DFT results

Calculations on intact adsorbed TaCl5 on amorphous Si3N4 surface with 4.3 NH2 and 4.3 NH groups per nm² (0.86 nm⁻² coverage) with r2SCAN on r2SCAN+rVV10 geometries (remark: one small patch, and a learned potential made the glass; the surface is metastable, as it has a lower form; a bond of the surface opens) yield a shift of the vacuum level by the adsorbate (relative to the adsorbate-free surface) of 1.87 eV.

Calculations on the reaction SiClF3* → SiF3* + Cl* on Si-terminated TaSi2(10-12) with harmonic transition-state theory on rev-vdW-DF2 (remark: this method missed its lab check on barriers) yield a log10 of the forward rate constant in s⁻¹ (200 °C) of 6.8, a log10 of the forward rate constant in s⁻¹ (300 °C) of 7.7, a log10 of the forward rate constant in s⁻¹ (400 °C) of 8.4, a log10 of the backward rate constant in s⁻¹ (300 °C, per site at unit coverages) of 0.4 and a log10 of the reaction probability per collision from the gas (300 °C) of -5.9.

Calculations on the reaction O-H* + HfCp2Me2 → O-Hf(C5H5)2Me* + CH4 (HfCp2Me2 = bis(cyclopentadienyl)dimethylhafnium) at a full inhibitor layer of aniline (bound by aniline + OH* → C6H6N* + H2O; 4.2 per nm²) on a-HfO2 (6.7 OH/nm²) (surface cell area 1.19 nm²) with r2SCAN+rVV10 (remark: not checked against measurements; from a constrained structure, not a true saddle; one patch of a glass that a learned potential made) yield a transition-state energy (relative to the separated reactants) of 5.23 eV, an activation barrier (from the adsorbed state) of 5.90 eV and a shift of the transition-state energy by the inhibitor (inhibited less uninhibited surface, each at its best site) of 5.67 eV.

With r2SCAN ΔSCF, we obtain for a substitutional vanadium impurity at the Ga site in monoclinic IGZO (InGaZnO4) in P2/m (Ga and Zn ordered in rows, charge +2, atom: Ga with 5 O at 1.87 to 2.09 Å, 3.3 Å from the defect) (remark: such values missed their lab check, which had only other elements) a core-level Ga 2p binding-energy shift (relative to the perfect crystal) of 0.78 eV, an initial-state part of the Ga 2p shift (relative to the perfect crystal) of 0.83 eV and a final-state (screening) part of the Ga 2p shift (relative to the perfect crystal) of -0.05 eV.

Calculations on the reaction Pt(MeCp)(CH3)3* → Pt(MeCp)(CH3)2* + CH3* on Si-terminated PtSi(011) (axes b < a < c) precovered with 3.8 N(CH3)2 per nm² (1.58 nm² cell) with rev-vdW-DF2 (remark: this method missed its lab check on clean surfaces' barriers) yield an activation barrier from the adsorbed reactant of 0.63 eV and an energy of the transition state relative to the gas-phase reactant of 0.12 eV.

Calculations on the reaction [C2H5O]* + Mo(CO)6 → [C2H5O]Mo(CO)5* + CO at a full inhibitor layer of ethanol (bound by EtOH + OH* → C2H5O* + H2O; 5.4 per nm²) on a-Al2O3 (7.2 OH/nm²) (surface cell area 1.11 nm²) with r2SCAN+rVV10 (remark: one patch of a glass that a learned potential made; the slab has a lower form) yield a reacting Mo-O distance at the transition state of 2.84 Å and a reacting Mo-C distance at the transition state of 4.68 Å.

With DFT (r2SCAN), we obtain for Ti_B in monoclinic Al7BN8 in Cm (alloy with ordered site occupancies) (remark: the spin is unsure) a unpaired electrons (charge +1) of 0.0, a unpaired electrons (charge 0) of 1, a unpaired electrons (charge -1) of 2, a local moment on the Ti atom (charge 0, in its PAW sphere) of 0.84 μB and a local moment on the Ti atom (charge -1, in its PAW sphere) of 1.52 μB.

Calculations on the gas-phase dissociation ZnEt(NH2) → Zn(NH2) + C2H5 with ωB97M-V//ωB97X-D3(BJ) (remark: not checked against measurements) yield a bond dissociation energy at 0 K of 3.00 eV.